{"compound": "lanthanum indate", "space_group": "P6_3/mmc", "system": "uniaxial [11-20] strain of -3%, laterally clamped", "method": "DFT-HSE06", "calculated Eg [eV]": 3.76}
{"compound": "Ba2BeN2 (barium beryllium nitride)", "space_group": "I4/mmm", "system": "uniaxially strained by +0.75% along [100]", "method": "DD-RSH-CAM+SOC", "calculated Eg [eV]": 2.03}
{"compound": "TiNb2Si2 (titanium niobium silicide)", "space_group": "P4/mbm", "method": "PET-MAD-S 1.6 (machine-learned potential)", "remark": "without LO-TO splitting", "highest-frequency Γ mode without LO–TO splitting [cm⁻¹]": 444}
{"compound": "Sc2CoIn intermetallic", "space_group": "P4/mmm", "system": "-1.5% biaxial strain parallel to (100), zero out-of-plane strain", "method": "DFT-PBEsol", "minimum optical phonon frequency ω_min at the Γ point (imaginary modes negative) [cm⁻¹]": 109.4}
{"compound": "Pb4CdS3Se2", "space_group": "I4mm", "method": "WC", "calculated direct band gap [eV]": 0.544}
{"compound": "CuAgIn2Se2Te2", "space_group": "P1", "method": "HISS", "calculated Eg [eV]": 1.33}
{"compound": "ordered Ge0.3Si0.7", "space_group": "I-4m2", "method": "B3PW91", "calculated direct band gap [eV]": 1.479}
{"compound": "Ru7Rh2 intermetallic", "space_group": "P-31m", "method": "optB88-vdW", "average volume per atom [Å3/atom]": 14.0}